DFT results

## the gas-phase dissociative ionization e⁻ + Ru(CO)4(PF3) → Ru(CO)4⁺ + PF3 + 2 e⁻
B2GP-PLYP-D3(BJ)//ωB97X-D3(BJ) results
remark: not checked against measurements
thermochemical threshold energy at 0 K: 9.37 eV

## third intermediate in the aqueous cleavage of the Si-O bond of Si(OSiH3)2(NH2)-OSiH3 (a cluster model of silicon oxynitride) by acid hydrolysis with H3O⁺, 3 further explicit waters, etchant at 1 mol/L, associative path; at this point: adduct
ωB97M-V/SMD//B3LYP-D4 results
Si-O Wiberg bond order (bond to the leaving group): 0.43
intrinsic atomic orbital charge on the central Si: 1.87 e
intrinsic atomic orbital charge on the leaving O: -0.86 e

## Cu [Fm-3m], Ru-F pair (Ru on Cu's site and F on Cu's site), 108-site supercell, 2.90 Å apart, on lattice sites 2.53 Å apart, sharing no host neighbours
r2SCAN results
change in the relaxation volume on pairing: -0.4 Å³
largest displacement of a host atom: 0.08 Å
Bader charge of Ru: -0.20 e
shortest Ru-Cu distance: 2.54 Å
displacement of Ru off the lattice site: 0.06 Å
Bader charge of F: -0.75 e

## amorphous WO3 with 4.1 OH/nm² (model of the native oxide on W), reaction O-H* + Ru(cymene)(chd) → O-Ru(chd)(cymene·H)* (Ru(cymene)(chd) = (1,3-cyclohexadiene)(p-cymene)ruthenium), 1.46 nm² cell, gas at 10 Pa
transition-state theory on rev-vdW-DF2//r2SCAN+rVV10 results
remark: this method missed its lab check on sticking probabilities; a lower path may exist; one patch of a glass that a learned potential made
log10 of the reverse rate constant in s⁻¹ (250 °C): -2.3